Simulation summary

At the r2SCAN meta-GGA level, Gd₃WO₉B (P6₃, #173) shows a site-averaged Gd spin moment (incl. induced contributions) of 7 Bohr magnetons.
According to r2SCAN meta-GGA, TaIrCsO₆ (Imma, #74) has a site-averaged Ir spin moment (incl. induced contributions) of 3 Bohr magnetons.
According to r2SCAN meta-GGA, V₄InCuS₈ (I4̄m2, #119) has a site-averaged V spin moment (incl. induced contributions) of 1.94 Bohr magnetons.
At the r2SCAN meta-GGA level, PdTiP (P6̄2m, #189) shows a site-averaged Ti spin moment (incl. induced contributions) of 0.62 Bohr magnetons.
At the r2SCAN meta-GGA level, MnMo₃V₄ (P4/mmm, #123) shows a site-averaged Mn spin moment (incl. induced contributions) of 2.51 Bohr magnetons.
At the r2SCAN meta-GGA level, Ni₃CoSc₂ (R3̄m, #166) shows a site-averaged Co spin moment (incl. induced contributions) of 1.26 Bohr magnetons.
At the r2SCAN+U level, MoVFeO₇ (P1̄, #2) shows a site-averaged Fe spin moment (incl. induced contributions) of 5 Bohr magnetons.
According to r2SCAN+U, UNiSr₂O₆ (P2₁/c, #14) has a site-averaged Ni spin moment (incl. induced contributions) of 2 Bohr magnetons.
At the r2SCAN meta-GGA level, VCrNaSe₄ (Pm, #6) shows a site-averaged Cr spin moment (incl. induced contributions) of 2.6 Bohr magnetons and a site-averaged V spin moment (incl. induced contributions) of 1.4 Bohr magnetons.
At the r2SCAN meta-GGA level, CuSr₂Ge₂O₇ (P4̄2₁m, #113) shows a site-averaged Cu spin moment (incl. induced contributions) of 1 Bohr magnetons.
According to r2SCAN+U, MgVF4 (Cmmm) has a site-averaged V spin moment (incl. induced contributions) of 3 Bohr magnetons.
At the r2SCAN meta-GGA level, Pt₄Rh₅Ni (P4/mmm, #123) shows a site-averaged Ni spin moment (incl. induced contributions) of 0.79 Bohr magnetons.
At the r2SCAN+U+rVV10 level, NaTl2MnBr5 (Cmc21) shows a site-averaged Mn spin moment (incl. induced contributions) of 5 Bohr magnetons.
At the r2SCAN+U level, EuBi2 (I41/amd) shows a site-averaged Eu spin moment (incl. induced contributions) of 7.01 Bohr magnetons.
According to r2SCAN meta-GGA, Y₂Sc₂CBi₂ (I4/mmm, #139) has a site-averaged Y spin moment (incl. induced contributions) of 0.32 Bohr magnetons and a site-averaged Sc spin moment (incl. induced contributions) of 0.42 Bohr magnetons.
According to r2SCAN meta-GGA, Y2ScPd (P4/mmm) has a site-averaged Sc spin moment (incl. induced contributions) of 1.89 Bohr magnetons.